[r2SCAN] tetragonal LaY4In5 (P4/mmm), Hf_Y defect (site 1 of 2), substitution level 1/16: average DOS within approximately ±0.4 eV of the Fermi level = 0.583 states/eV per atom